Calculated properties

[r2SCAN+U] Rb2KMoF6 (Fm-3m): theoretical minimum direct energy gap = 4.00 eV
[HSE06] KNbO3 (P4mm): theoretical minimum direct energy gap = 3.83 eV
[HSE06] BaNd2MnS5 (I4/mcm) (remark: 4f levels left out): theoretical minimum direct energy gap = 2.08 eV
[HSE06] tetragonal Lu2Ge2O7: theoretical minimum direct energy gap = 5.65 eV, crystal density = 7.24 g cm⁻³, energy relative to the most stable decomposition products = -19 meV atom⁻¹
[r2SCAN+U] CsFeF4 (I4_1/a): theoretical minimum direct energy gap = 4.52 eV
[r2SCAN+rVV10] Rb2HgNiCl6 (P-3m1): theoretical minimum direct energy gap = 2.61 eV
[HSE06] RbSr2InBr6 (Pmn2_1): theoretical minimum direct energy gap = 4.43 eV
[HSE06] CsI (P6_3/mmc): theoretical minimum direct energy gap = 4.66 eV; vs experiment: CsI (B2 (CsCl-type), Pm-3m): band gap = 6.3 eV
[r²SCAN] Tl2PdCl4 (P4/mmm): theoretical minimum direct energy gap = 1.74 eV
[HSE06] Si (P4_32_12): theoretical minimum direct energy gap = 1.97 eV; vs experiment: Si (Fd-3m): smallest direct gap = 3.5 eV (single crystal, approximate)
[r2SCANh] Mg3ZnS4 (P-43m): theoretical minimum direct energy gap = 4.21 eV, crystal density = 2.53 g cm⁻³, energy relative to the most stable decomposition products = 35 meV atom⁻¹
[HSE06] BaPtSc2O5 (P4/mbm): theoretical minimum direct energy gap = 3.97 eV
[HSE06] Bi2AlO2F5 (C2/m): theoretical minimum direct energy gap = 4.71 eV, theoretical E_g (with SOC) = 4.36 eV
[r2SCAN+U] Co3TiO6 (R3): theoretical minimum direct energy gap = 1.00 eV
[r2SCAN+rVV10] Ca3Mn3SnGe2 (Cmme): theoretical minimum direct energy gap = 0.28 eV
[HSE06] CsLi3Hg2S4 (Cmme): theoretical minimum direct energy gap = 2.37 eV